Y6CuBi2 in P31m, In substituting for Bi, 1 in 6
functional: GGA-PBEsol
remark: doubtful: two programs disagree under PBEsol
density of states within about 0.4 eV of the Fermi level: 1.229 states/eV per atom
net spin moment of the cell: 7.725 μB

Co₅Ni₂Al₇ in P-1, point defect v_Ni×, 28-atom supercell
functional: r²SCAN
remark: doubtful
density of states within about 0.4 eV of the Fermi level: 0.328 states/eV per atom
spin polarisation near the Fermi level: 7.88 %
net spin moment of the cell: 2.088 μB
largest spin moment on one atom: 0.974 μB

HfPtCuIn in F-43m, point defect Bᵢ×, 32-atom supercell
functional: HSE
density of states within about 0.4 eV of the Fermi level: 0.272 states/eV per atom

LaAu9Zn3 in P-1
functional: HSE
density of states within about 0.4 eV of the Fermi level: 0.295 states/eV per atom

V4CP2N in P-3m1, S substituting for N, 1 in 4
functional: TM
density of states within about 0.4 eV of the Fermi level: 0.565 states/eV per atom

MnAgAl₂ in P4/mmm, point defect Mn_Ag×, 32-atom supercell
functional: HSE
density of states within about 0.4 eV of the Fermi level: 0.265 states/eV per atom
spin polarisation near the Fermi level: -12.71 %
net spin moment of the cell: 30.34 μB
largest spin moment on one atom: 4.201 μB

Y₃SeS₂ in P-3m1, point defect Sc_Y (next to 6 S), site fraction 1/12
functional: GGA-PBEsol
density of states within about 0.4 eV of the Fermi level: 0.472 states/eV per atom

TaTi₂Sn₂Se₁₀ in P3m1, point defect v_Sn× (site 1 of 2), 45-atom supercell
functional: rVV10
density of states within about 0.4 eV of the Fermi level: 0.590 states/eV per atom

TiCr₆P₄ in P-6m2, point defect As_P (6-fold site), 25% As doping
functional: WC
density of states within about 0.4 eV of the Fermi level: 1.002 states/eV per atom
spin polarisation near the Fermi level: 2.98 %
net spin moment of the cell: 0.365 μB
largest spin moment on one atom: 0.397 μB

Zr₈Zn₇Cu in I4/mmm, two solute atoms near each other
functional: GGA-PBEsol
density of states within about 0.4 eV of the Fermi level: 0.664 states/eV per atom

Y₂IrNi in P4/mmm, point defect Ag_Ni, site fraction 1/8
functional: r²SCAN
density of states within about 0.4 eV of the Fermi level: 0.523 states/eV per atom

δ′-dititanium nitride, point defect Ag_Ti, site fraction 1/20
functional: GGA-PBEsol
density of states within about 0.4 eV of the Fermi level: 0.542 states/eV per atom